Calculated properties

compound & space group & case & method & remark & result \\
\hline
monoclinic Ga2O3 & - & nearest-neighbor Fe_Ga–N_O pair, charge +1, spin 5/2, on the Ga site with 6 O at a mean 2.00 Å and the O site with 3 Ga at a mean 1.87 Å, about Cs symmetry, nucleus: Ga with 4 O at 1.83 to 1.86 Å, 3.34 Å from the atom with the most spin, mean of 2 alike & HSE06 & the isotropic part lacks core polarization & isotropic ⁶⁹Ga hyperfine coupling a 6.18 MHz; axial ⁶⁹Ga hyperfine coupling b (A∥ = a + 2b) 0.80 MHz \\
interstitial Cl in a-InGaZnO4 at a reduced density of 5.53 g/cm³ & - & - & r2SCAN & a learned potential made the glass; not checked against measurements; a lower hop is often missed; one hop doesn't show how mobile it is & standard deviation over sites of the lowest single-hop barrier (charge -1, Cl moves to another place) 0.40 eV \\
subsurface fluorine occupying an interstitial position in Si-terminated Mo3Si(110) & - & least tightly bound of 3 adsorbed F per cell (4.4 per nm²), incorporated at its most favorable site up to 2.15 Å into the slab, with the others kept on the surface & rev-vdW-DF2 & this method missed its lab check on pure metals & energy relative to F on the surface 4.98 eV \\
Al3Sc & Pm-3m & randomly distributed substitutional Ga on Al sites, 8% of Al sites, equivalent to 5.8 per 100 total lattice sites & PBEsol & - & density 3.34 g/cm³; volume change from the perfect crystal with as many sites (uncertain by 0.5 points or more) -0.5 % \\
alpha-quartz GeO2 & P3121 & nearest-neighbor Al_Ge–Si_Ge pair, charge -1, C1 symmetry, local vibrational mode: the 5th highest of 11, in a phonon gap & r2SCAN & - & angle of the motion from the c axis (for the defect's Si) 49 degrees \\
HfZrO4 & Pc & nearest-neighbor F_O–H_i pair, O site, CN = 1 Hf + 2 Zr, ⟨d⟩ = 2.11 Å, M = 1 μB (q = -1) and 0 μB (q = -2) & HISS & one charge is never the lowest (negative U); one vibration describes it poorly; the host also self-traps holes; from an extrapolated curve; such barriers missed their lab check, and real ones can be far lower & Marcus capture barrier (hole capture at charge -2) 1.92 eV \\
MnCl2(10-14) surface & - & reaction Mn* + 2 Cl* + Hacnac(g) → Mn vacancy + MnCl(acnac)(g) + HCl(g) (acnac = 4-iminopent-2-en-2-olate) at a top Mn atom (originally bonded to 5 Cl), 1.58 nm² slab cell & r²SCAN+rVV10 & this method missed its lab check on which materials etch & overall reaction energy per atom removed 2.76 eV \\
amorphous As2Se3 & - & one CH4 molecule, at one cell's bottleneck, centred 2.43 Å from the nearest atom of the undisturbed glass, closest contact H to Se 2.44 Å, at the transition state & r²SCAN+rVV10 & a learned potential made the glass; a lower path may be missing & harmonic wavenumber of the guest with the glass held still (13th highest mode) 200 cm-1; harmonic wavenumber of the guest with the glass held still (14th highest mode) 180 cm-1 \\
Mg_4 on hydroxylated monoclinic HfO2(-111), terminal OH density 2.3 nm⁻², bridging OH density 2.3 nm⁻² & - & adsorbed without reacting with the surface & HSE06+D3(BJ)//r²SCAN+rVV10 & the same calculation in r2SCAN+rVV10 missed its lab check; may include a change of the surface itself & energy of the heaped or upright form less the flat-lying form 0.32 eV \\
the gas-phase ligand exchange SiH(N(CH3)2)3 + SiH2Cl2 → SiHCl(N(CH3)2)2 + SiH2ClN(CH3)2 & - & - & transition-state theory with Eckart tunneling on PBE0-D3(BJ)//ωB97X-D3(BJ) & not checked against measurements; part of the path wasn't followed, so the barrier may be higher & log10 of the rate constant in cm³ molecule⁻¹ s⁻¹ (100 °C, high-pressure limit) -21.8; log10 of the rate constant in cm³ molecule⁻¹ s⁻¹ (200 °C, high-pressure limit) -20.6; log10 of the rate constant in cm³ molecule⁻¹ s⁻¹ (300 °C, high-pressure limit) -19.8; log10 of the rate constant in cm³ molecule⁻¹ s⁻¹ (400 °C, high-pressure limit) -19.2 \\
pristine (1-102) face of the α polymorph of Al2O3 & - & ordered monolayer of the amine C12H27N (R-NH2 → RNH2*, R = dodecyl), Γ = 4.11 molecules nm⁻², 1/cell & rev-vdW-DF2 & not checked against measurements & reaction energy per molecule (from the uncoated surface and the gas, negative if favourable) -2.69 eV; reaction energy per area (from the uncoated surface and the gas, negative if favourable) -11.1 eV/nm² \\
amorphous In-Ga-Zn oxide (In:Ga:Zn = 5:1:3) & - & H atom (of a hydroxyl; nearest O at 0.977 and 2.06 Å; its O has Zn at 2.10 Å (which has 5 O), In at 2.16 Å (6 O), In at 2.23 Å (5 O)) at interstitial H (charge +1; as a hydroxyl; nearest metals Zn at 2.4 Å, Zn at 2.5 Å, Zn at 2.5 Å, In at 2.6 Å and In at 2.7 Å) & HSE06 on r²SCAN geometries & such values missed their lab check, which had only other elements; a learned potential made the glass; the structure isn't a minimum in HSE06; includes a lasting rearrangement of the glass & quadrupole coupling C_Q of ²H 0.263 MHz; field-gradient asymmetry η 0.02 \\